r²SCAN on HSE06 geometries run on 3C-SiC (F-43m), N interstitial, 3C polytype, charge +2, spin 1/2, about C2v symmetry, nucleus: N with 1 C at 1.26 Å and 2 Si at 1.85 Å, part of the defect and with the most spin (remark: in a test radical the isotropic part was over 25% off the all-electron value) finished: isotropic hyperfine parameter A_iso of ¹⁴N = 32.0 MHz, dipolar hyperfine coupling T of ¹⁴N (A∥ = A_iso + 2T) = 27.1 MHz
ωB97X-D3(BJ) run on transition state for the gas-phase silylation reaction TaCl5 + SiH2Cl2 → Ta(SiHCl2)Cl4 + HCl, reaction path with 2S+1 = 1 finished: interatomic distance R(Ta-Cl) of the cleaving bond = 2.70 Å, Mayer bond order of the breaking Ta–Cl bond = 0.47, interatomic distance R(H-Si) of the cleaving bond = 1.97 Å, Mayer bond order of the breaking H–Si bond = 0.17, length of the developing tantalum–silicon bond = 2.75 Å, Mayer's bond order for the nascent tantalum-silicon bond = 0.72
r2SCAN run on cubic W (Im-3m), [-1-11] shear on (112) at fixed hydrostatic p = 8 GPa, other σij relaxed, σ and ε taken with respect to the unsheared state at p finished: relative change in shear-plane spacing at 1.4% shear strain = 0.0 %, relative change in shear-plane spacing at 3.5% shear strain = 0.0 %, relative change in shear-plane spacing at 7% shear strain = 0.2 %, relative change in shear-plane spacing at 10.5% shear strain = 0.5 %, relative change in shear-plane spacing at 14% shear strain = 1.0 %, relative change in shear-plane spacing at 17.5% shear strain = 1.5 %
r²SCAN-D4/SMD//B3LYP-D4 with 12 explicit outer waters run on the aqueous equilibrium [Ni(H2O)6]²⁺ + CH3O3S⁻ ⇌ [Ni(CH3O3S)(H2O)5]⁺ + H2O, ligand, in any protonation state: methanesulfonate (remark: the same calculation in ωB97M-V/SMD missed its lab check; the method's mean absolute error on like measurements is 1.9 log units) finished: log10 of the complex formation constant at 25 °C = 3.3
r²SCAN-D4//ωB97X-D3(BJ) run on dissociative ionization of gas-phase SbClBr2 by electron impact to give SbBr2⁺ + Cl + 2e⁻ (remark: not checked against measurements) finished: thermodynamic energy threshold E_thr at 0 K = 11.41 eV
r²SCAN+rVV10 run on perovskite cell of 8 CaTiO3 units with 3 of its titanium atoms replaced by tin, single SQS, zero stress, space group P1 (remark: not checked against measurements) finished: maximum atomic displacement of O relative to its ideal position = 0.65 Å
r²SCAN+rVV10 run on polar orthorhombic (Pca21) ZrO2 with Lu on 6.25% of the cation sites and Nb on 6.25% of the cation sites, stress-free, one quasi-random Zr28Lu2Nb2O64 cell (remark: not checked against measurements) finished: mean electronic dielectric constant = 5.11
ωB97M-V/SMD//B3LYP-D4 run on aqueous cleavage of the Si-O bond of Si(CH3)(OCH3)(CH2OC(O)(C(CH3)(=CH2)))-OCH3 by acid hydrolysis with H3O⁺, plus 3 explicit H2O, etchant conc. 1 M, proceeding associatively (remark: this method missed its lab check; the change with temperature is unreliable; probably too high, as the hydronium must stay beside the bond) finished: Gibbs free energy barrier at 80 °C (largest rise from the reactants or any preceding minimum) = 75.8 kJ mol⁻¹, per-bond log10 TST rate (rate in s⁻¹) for 1 M etchant at T = 80 °C = 1.7, Gibbs free energy barrier at 160 °C (largest rise from the reactants or any preceding minimum) = 92.2 kJ mol⁻¹, per-bond log10 TST rate (rate in s⁻¹) for 1 M etchant at T = 160 °C = 1.8
LDA run on antipolar orthorhombic (Pbca) Hf0.5Zr0.5O2 with Ti on 6.25% of the cation sites, clamped to the polar phase's (001) plane at -2% biaxial strain, in its own lowest orientation, one quasi-random Hf15Zr15Ti2O64 cell (remark: not checked against measurements) finished: shortest pseudocubic lattice parameter = 4.876 Å, intermediate pseudocubic lattice constant = 5.082 Å, longest cell edge in the pseudocubic setting = 5.180 Å
ωB97X-D3(BJ) run on gaseous GaClF2 finished: permanent dipole moment = 0.96 D
r²SCAN ΔSCF on r²SCAN+rVV10 geometries run on bare (0001) surface of α-Al2O3, N atom (in C2H6N; bonded to 2 C, and to Al of the surface) of reacted SiMe2(NMe2)2 (split into C4H12NSi (on Al and O) and C2H6N (on Al)), surface coverage 0.73 nm⁻² (remark: not checked against measurements; other products may be lower) finished: N 1s core-level binding energy minus that of N bonded to 2 C and one Si in SiMe2(NMe2)2(g) = -1.65 eV, initial-state contribution to the N 1s core-level shift relative to N bonded to 2 C and Si in gas-phase SiMe2(NMe2)2 = -0.80 eV, final-state effect on the nitrogen 1s binding energy shift measured from N with 2 C and one Si as bonded neighbours in Me2Si(NMe2)2 vapour = -0.85 eV
B2GP-PLYP-D3(BJ)//ωB97X-D3(BJ) run on gaseous MoBr(CO)2, name: bromodicarbonylmolybdenum (remark: not checked against measurements) finished: anion VDE = 3.11 eV
r2SCAN run on an O vacancy in amorphous In-Zn oxide (In:Zn = 1:2), 156-atom sample no. 6 (remark: a learned potential made the glass; not checked against measurements; the RPA puts such levels lower in energy) finished: Ec − E(+2/0), lowest-energy site for each charge state = -0.54 eV
r2SCAN run on a-In–Ga–Zn–O with cation ratio In:Ga:Zn = 1:1:4, O atom (bonded to 1 In, 1 Ga and 1 Zn; 2.72 Å from the defect) at interstitial H (charge -1; as H on metal; nearest metals Zn at 1.6 Å, Zn at 1.7 Å, Zn at 2.9 Å, Ga at 3.2 Å and In at 3.5 Å) (remark: not checked against measurements; a learned potential made the glass; usually not the lowest form at this charge; includes a lasting rearrangement of the glass; without the cell's charged background, about 0.2 eV higher per unit of positive charge; with the core hole its sign may differ) finished: initial-state oxygen 1s core-electron binding energy minus its mean value in the film without defects = -0.27 eV, defect-induced initial-state shift in the O 1s binding energy of the same atom = -0.11 eV
optB88-vdW//rev-vdW-DF2 run on the reaction MoO2Cl2* + H* → MoO2Cl* + HCl* on Si-terminated tetragonal MoSi2(112) precovered with 7.3 H per nm², 1.24 nm² cell (remark: the same calculation in rev-vdW-DF2 missed its lab check on clean surfaces' barriers; the barrier may be far too high, as the path may not begin at the reactant's lowest pose; the surface itself rearranges; the layer rearranges into a higher form than its reference, and a lower one may exist; the clean surface's value is doubtful) finished: change in apparent activation energy relative to the clean surface, both measured from the gas phase = 0.88 eV
ωB97X-D3(BJ) run on gaseous SBr2⁻, doublet, anion of: sulfur dibromide finished: stockholder (Hirshfeld) charge on S = -0.22 e, lowest Hirshfeld partial charge on any Br atom = -0.40 e, maximum Br partial atomic charge (Hirshfeld) = -0.39 e, Hirshfeld spin density on S = 0.60, Hirshfeld spin population per Br atom = 0.20